Simulation summary

[PBEsol] VCr3B2 (Fmm2) (remark: doubtful: the cell and its end members may not have kept one structure): enthalpy of mixing ΔH_mix from the I4/mcm end members Cr₂B and V₂B = -2.859 meV atom⁻¹